{"compound": "gaseous MnO(OH)2⁻", "system": "quintet, anion of: dihydroxooxomanganese", "method": "ωB97X-D3(BJ)", "lowest spin population of any hydroxido ligand from Hirshfeld analysis": 0.08, "max. Hirshfeld spin on one OH ligand": 0.10}
{"compound": "gaseous SnCl(OH)3⁻", "system": "doublet, anion of: chlorotrihydroxotin", "method": "ωB97X-D3(BJ)", "lowest spin population of any hydroxido ligand from Hirshfeld analysis": 0.05, "max. Hirshfeld spin on one OH ligand": 0.15}
{"compound": "gaseous Nb(NtBu)(OH)3⁺", "system": "doublet, cation of: (tert-butylimido)trihydroxoniobium", "method": "ωB97X-D3(BJ)", "lowest spin population of any hydroxido ligand from Hirshfeld analysis": -0.01, "max. Hirshfeld spin on one OH ligand": 0.04}
{"compound": "gaseous GeH(OH)2", "system": "name: hydridodihydroxogermanium", "method": "ωB97X-D3(BJ)", "lowest spin population of any hydroxido ligand from Hirshfeld analysis": 0.10, "max. Hirshfeld spin on one OH ligand": 0.11}
{"compound": "gaseous SnH(OH)3⁺", "system": "doublet, cation of: hydridotrihydroxotin", "method": "ωB97X-D3(BJ)", "lowest spin population of any hydroxido ligand from Hirshfeld analysis": 0.00, "max. Hirshfeld spin on one OH ligand": 0.50}
{"compound": "gaseous SnF(OH)3⁺", "system": "doublet, cation of: fluorotrihydroxotin", "method": "ωB97X-D3(BJ)", "lowest spin population of any hydroxido ligand from Hirshfeld analysis": -0.01, "max. Hirshfeld spin on one OH ligand": 0.50}
{"compound": "gaseous InH(OH)2⁻", "system": "doublet, anion of: hydridodihydroxoindium", "method": "ωB97X-D3(BJ)", "lowest spin population of any hydroxido ligand from Hirshfeld analysis": 0.07, "max. Hirshfeld spin on one OH ligand": 0.08}
{"compound": "gaseous ZrF(OH)3⁺", "system": "doublet, cation of: fluorotrihydroxozirconium", "method": "ωB97X-D3(BJ)", "lowest spin population of any hydroxido ligand from Hirshfeld analysis": 0.00, "max. Hirshfeld spin on one OH ligand": 0.53}
{"compound": "gaseous PtO(OH)2⁻", "system": "doublet, anion of: dihydroxooxoplatinum", "method": "ωB97X-D3(BJ)", "lowest spin population of any hydroxido ligand from Hirshfeld analysis": 0.02, "max. Hirshfeld spin on one OH ligand": 0.03}
{"compound": "gaseous Ti(NMe2)(OH)3⁻", "system": "doublet, anion of: (dimethylamido)trihydroxotitanium", "method": "ωB97X-D3(BJ)", "lowest spin population of any hydroxido ligand from Hirshfeld analysis": 0.01, "max. Hirshfeld spin on one OH ligand": 0.04}